[harmonic transition-state theory on rev-vdW-DF2] surface reaction SiH3_ads → SiH2_ads + H_ads on CoSi(100), Co/Si termination (remark: this method missed its lab check on barriers): lg(k_fwd/s⁻¹) at 200 °C = 11.6, lg(k_fwd/s⁻¹) at 300 °C = 11.9, lg(k_fwd/s⁻¹) at 400 °C = 12.1, common logarithm of the rate constant of the back reaction in s⁻¹ per site, at 300 °C and unit coverages = 12.0
[harmonic transition-state theory on rev-vdW-DF2] reaction PF* → F* + P* on Mo/N-terminated β-Mo2N(001) (remark: this method missed its lab check on barriers; the saddle is mainly another motion than the bond's breaking): lg(k_fwd/s⁻¹) at 200 °C = 8.1, lg(k_fwd/s⁻¹) at 300 °C = 8.9, lg(k_fwd/s⁻¹) at 400 °C = 9.4, common logarithm of the rate constant of the back reaction in s⁻¹ per site, at 300 °C and unit coverages = -1.3
[harmonic transition-state theory on rev-vdW-DF2] the reaction Ru(acac)3* + O* → Ru(acac)2* + CH3C(O)2CHC(CH3)O* on Ru(0001) precovered with 5.0 O per nm², 1.59 nm² cell, acac: acetylacetonate (remark: this method missed its lab check on clean surfaces' barriers; the barrier may be far too high, as the path may not begin at the reactant's lowest pose; the barrier may be too low, as DFT didn't follow the whole path; DFT didn't follow the whole path; may be too fast, as any rise to the separated fragments isn't counted): log10 of the forward rate constant in site⁻¹ s⁻¹ at 200 °C and unit coverages = -5.8, log10 of the forward rate constant in site⁻¹ s⁻¹ at 300 °C and unit coverages = -2.6, log10 of the forward rate constant in site⁻¹ s⁻¹ at 400 °C and unit coverages = -0.3
[harmonic transition-state theory on rev-vdW-DF2] reaction MoH(EtCp)* → Mo(EtCp)* + H* on Mo(110) (remark: this method missed its lab check on barriers): lg(k_fwd/s⁻¹) at 200 °C = 7.1, lg(k_fwd/s⁻¹) at 300 °C = 8.4, lg(k_fwd/s⁻¹) at 400 °C = 9.2, common logarithm of the rate constant of the back reaction in s⁻¹ per site, at 300 °C and unit coverages = 8.7
[harmonic transition-state theory on r2SCAN+rVV10//rev-vdW-DF2] the reaction cyclo[CH2CHCHCHCHCH]* → C6H6* + H* on Si-terminated tetragonal MoSi2(112) (remark: the same calculation in rev-vdW-DF2 missed its lab check on barriers): lg(k_fwd/s⁻¹) at 200 °C = 7.8, lg(k_fwd/s⁻¹) at 300 °C = 9.0, lg(k_fwd/s⁻¹) at 400 °C = 9.9, common logarithm of the rate constant of the back reaction in s⁻¹ per site, at 300 °C and unit coverages = 5.1
[harmonic transition-state theory on optB88-vdW//rev-vdW-DF2] the reaction CH3O* → CH3* + O* on Pt(111) (remark: the same calculation in rev-vdW-DF2 missed its lab check on barriers): lg(k_fwd/s⁻¹) at 200 °C = -1.2, lg(k_fwd/s⁻¹) at 300 °C = 1.3, lg(k_fwd/s⁻¹) at 400 °C = 3.1, common logarithm of the rate constant of the back reaction in s⁻¹ per site, at 300 °C and unit coverages = -2.3
[harmonic transition-state theory on r2SCAN+rVV10//rev-vdW-DF2] the reaction WOF4* + B* → WOF3* + BF* on W(110) (remark: the same calculation in rev-vdW-DF2 missed its lab check on barriers): log10 of the forward rate constant in site⁻¹ s⁻¹ at 200 °C and unit coverages = 4.2, log10 of the forward rate constant in site⁻¹ s⁻¹ at 300 °C and unit coverages = 5.8, log10 of the forward rate constant in site⁻¹ s⁻¹ at 400 °C and unit coverages = 7.0, common logarithm of the rate constant of the back reaction in s⁻¹ per site, at 300 °C and unit coverages = -4.1
[harmonic transition-state theory on optB88-vdW//rev-vdW-DF2] elementary step CCO* + * → CO* + C* on Rh(211) (remark: the same calculation in rev-vdW-DF2 missed its lab check on barriers): lg(k_fwd/s⁻¹) at 200 °C = 8.7, lg(k_fwd/s⁻¹) at 300 °C = 9.5, lg(k_fwd/s⁻¹) at 400 °C = 10.1, common logarithm of the rate constant of the back reaction in s⁻¹ per site, at 300 °C and unit coverages = 0.9
[harmonic transition-state theory on optB88-vdW//rev-vdW-DF2] *CH2NH → *CH2 + *NH on the Si-terminated (10-12) facet of TaSi2 (remark: the same calculation in rev-vdW-DF2 missed its lab check on barriers; the surface itself rearranges): lg(k_fwd/s⁻¹) at 200 °C = 3.8, lg(k_fwd/s⁻¹) at 300 °C = 5.5, lg(k_fwd/s⁻¹) at 400 °C = 6.7, common logarithm of the rate constant of the back reaction in s⁻¹ per site, at 300 °C and unit coverages = -4.3, log10 of the reaction probability per gas-surface collision at 300 °C = 0.0
[harmonic transition-state theory on RPBE//rev-vdW-DF2] elementary step CH3C(O)CC(CH2)O* + O* → CH3C(O)CC(CH)O* + OH* on Ir(211): log10 of the forward rate constant in site⁻¹ s⁻¹ at 200 °C and unit coverages = -3.8, log10 of the forward rate constant in site⁻¹ s⁻¹ at 300 °C and unit coverages = -0.9, log10 of the forward rate constant in site⁻¹ s⁻¹ at 400 °C and unit coverages = 1.1, common logarithm of the rate constant of the back reaction in s⁻¹ per site, at 300 °C and unit coverages = 0.5
[harmonic transition-state theory on RPBE//rev-vdW-DF2] dissociation of adsorbed CH3NHCH into adsorbed CH3NHC and H on Co(0001): lg(k_fwd/s⁻¹) at 200 °C = 13.0, lg(k_fwd/s⁻¹) at 300 °C = 13.1, lg(k_fwd/s⁻¹) at 400 °C = 13.1, common logarithm of the rate constant of the back reaction in s⁻¹ per site, at 300 °C and unit coverages = 5.1
[harmonic transition-state theory on rev-vdW-DF2] surface reaction CHCCH_ads → CHCC_ads + H_ads on CoSi2(110), Co/Si termination (remark: this method missed its lab check on barriers): lg(k_fwd/s⁻¹) at 200 °C = 6.5, lg(k_fwd/s⁻¹) at 300 °C = 7.7, lg(k_fwd/s⁻¹) at 400 °C = 8.5, common logarithm of the rate constant of the back reaction in s⁻¹ per site, at 300 °C and unit coverages = 7.5
[harmonic transition-state theory on RPBE//rev-vdW-DF2] ring ligand loss from adsorbed Mo(cyclo[CCHCHCHCHCH])(C6H6) to give Mo(C6H6)* and cyclo[CCHCHCHCHCH]* on the Si termination of Mo3Si(110): lg(k_fwd/s⁻¹) at 200 °C = 9.5, lg(k_fwd/s⁻¹) at 300 °C = 10.1, lg(k_fwd/s⁻¹) at 400 °C = 10.5, common logarithm of the rate constant of the back reaction in s⁻¹ per site, at 300 °C and unit coverages = 5.9
[harmonic transition-state theory on optB88-vdW//rev-vdW-DF2] reaction Zr(CH3)(Cp)* → Zr(Cp)* + CH3* on Si-terminated ZrSi2(021) (axes c < a < b) (remark: the same calculation in rev-vdW-DF2 missed its lab check on barriers): lg(k_fwd/s⁻¹) at 200 °C = 11.4, lg(k_fwd/s⁻¹) at 300 °C = 11.6, lg(k_fwd/s⁻¹) at 400 °C = 11.8, common logarithm of the rate constant of the back reaction in s⁻¹ per site, at 300 °C and unit coverages = 1.8
[harmonic transition-state theory on rev-vdW-DF2] *Ru(CO)5 → *Ru(CO)4 + *CO on the Al-terminated (100) facet of RuAl (remark: this method missed its lab check on barriers): lg(k_fwd/s⁻¹) at 200 °C = 11.8, lg(k_fwd/s⁻¹) at 300 °C = 12.4, lg(k_fwd/s⁻¹) at 400 °C = 12.8, common logarithm of the rate constant of the back reaction in s⁻¹ per site, at 300 °C and unit coverages = 6.9, log10 of the reaction probability per gas-surface collision at 300 °C = 0.0
[harmonic transition-state theory on r2SCAN+rVV10//rev-vdW-DF2] the reaction CH3CCHC* → CH2CCHC* + H* on Ni/Si-terminated NiSi(010) (axes b < a < c) (remark: the same calculation in rev-vdW-DF2 missed its lab check on barriers): lg(k_fwd/s⁻¹) at 200 °C = 3.1, lg(k_fwd/s⁻¹) at 300 °C = 4.8, lg(k_fwd/s⁻¹) at 400 °C = 6.0, common logarithm of the rate constant of the back reaction in s⁻¹ per site, at 300 °C and unit coverages = 5.5
[harmonic transition-state theory on optB88-vdW//rev-vdW-DF2] CCN* dissociation into CN* and C* on the Al-terminated Al3Ti(110) surface (remark: the same calculation in rev-vdW-DF2 missed its lab check on barriers; a much lower path may exist): lg(k_fwd/s⁻¹) at 200 °C = -6.8, lg(k_fwd/s⁻¹) at 300 °C = -3.3, lg(k_fwd/s⁻¹) at 400 °C = -0.9, common logarithm of the rate constant of the back reaction in s⁻¹ per site, at 300 °C and unit coverages = 6.7
[harmonic transition-state theory on RPBE//rev-vdW-DF2] surface reaction RhH(PF3)2_ads → Rh(PF3)2_ads + H_ads on RhAl(110), Al/Rh termination: lg(k_fwd/s⁻¹) at 200 °C = 12.7, lg(k_fwd/s⁻¹) at 300 °C = 12.7, lg(k_fwd/s⁻¹) at 400 °C = 12.8, common logarithm of the rate constant of the back reaction in s⁻¹ per site, at 300 °C and unit coverages = 10.6
[harmonic transition-state theory on r2SCAN+rVV10//rev-vdW-DF2] CHC(a) → CH(a) + C(a), CoAl(110), Al/Co termination (remark: the same calculation in rev-vdW-DF2 missed its lab check on barriers; the slab's lower magnetic state isn't used): lg(k_fwd/s⁻¹) at 200 °C = -3.0, lg(k_fwd/s⁻¹) at 300 °C = -0.2, lg(k_fwd/s⁻¹) at 400 °C = 1.7, common logarithm of the rate constant of the back reaction in s⁻¹ per site, at 300 °C and unit coverages = -0.3
[harmonic transition-state theory on RPBE//rev-vdW-DF2] reaction SiH2SiH2* → 2 SiH2* on Ni-terminated δ-Ni2Si(100) (axes b < a < c): lg(k_fwd/s⁻¹) at 200 °C = 7.0, lg(k_fwd/s⁻¹) at 300 °C = 8.0, lg(k_fwd/s⁻¹) at 400 °C = 8.8, common logarithm of the rate constant of the back reaction in s⁻¹ per site, at 300 °C and unit coverages = 9.0
[harmonic transition-state theory on RPBE//rev-vdW-DF2] SiClF2* -> SiF2* + Cl* on RhSi(011) with the MnP structure, Si-terminated, in the b < a < c setting (remark: no saddle was found on the path): lg(k_fwd/s⁻¹) at 200 °C = 13.0, lg(k_fwd/s⁻¹) at 300 °C = 13.1, lg(k_fwd/s⁻¹) at 400 °C = 13.1, common logarithm of the rate constant of the back reaction in s⁻¹ per site, at 300 °C and unit coverages = 8.3
[harmonic transition-state theory on rev-vdW-DF2] surface reaction Ti(NH)Br3_ads → TiNBr3_ads + H_ads on TiN(100), N/Ti termination (remark: this method missed its lab check on barriers): lg(k_fwd/s⁻¹) at 200 °C = -2.7, lg(k_fwd/s⁻¹) at 300 °C = 0.0, lg(k_fwd/s⁻¹) at 400 °C = 1.8, common logarithm of the rate constant of the back reaction in s⁻¹ per site, at 300 °C and unit coverages = 8.1
[harmonic transition-state theory on r2SCAN+rVV10//rev-vdW-DF2] the reaction TaBr5* + AlCl2* → TaBr4* + AlBrCl2* on Al-terminated Al3Ta(110) (remark: the same calculation in rev-vdW-DF2 missed its lab check on barriers; further bonds break past the saddle): log10 of the forward rate constant in site⁻¹ s⁻¹ at 200 °C and unit coverages = 10.9, log10 of the forward rate constant in site⁻¹ s⁻¹ at 300 °C and unit coverages = 11.2, log10 of the forward rate constant in site⁻¹ s⁻¹ at 400 °C and unit coverages = 11.3, common logarithm of the rate constant of the back reaction in s⁻¹ per site, at 300 °C and unit coverages = -1.4
[harmonic transition-state theory on r2SCAN+rVV10//rev-vdW-DF2] reaction chain-C6* → 2 CCC* on Al/Ni-terminated NiAl(110), chain-C6: a chain of bare carbon atoms (remark: the same calculation in rev-vdW-DF2 missed its lab check on barriers): lg(k_fwd/s⁻¹) at 200 °C = -2.0, lg(k_fwd/s⁻¹) at 300 °C = 0.4, lg(k_fwd/s⁻¹) at 400 °C = 2.1, common logarithm of the rate constant of the back reaction in s⁻¹ per site, at 300 °C and unit coverages = 5.4